Computed values

[HSE06] Mg2Fe3P (R-3m), Zn substituting for Fe, 1 in 12 (remark: not the ground state): density of states within about 0.4 eV of the Fermi level = 0.297 states/eV per atom, spin polarisation near the Fermi level = -17.83 %, net spin moment of the cell = 30.64 μB, largest spin moment on one atom = 3.060 μB
[r2SCAN+SOC] TaPd (P4/nmm), As substituting for Pd, 1 in 16: density of states within about 0.4 eV of the Fermi level = 0.623 states/eV per atom